Simulation summary

[DFT (r2SCAN)] BaMnAm2S5 [I4/mcm]: mean atomic volume = 23 Å^3/atom
[r²SCAN+U+rVV10] CsMnI2Cl [P4/mmm]: Bader volume averaged over Cs sites = 37.6 Å3, Bader volume averaged over Mn sites = 12.9 Å3, Bader volume averaged over I sites = 45.7 Å3, Bader volume averaged over Cl sites = 31.4 Å3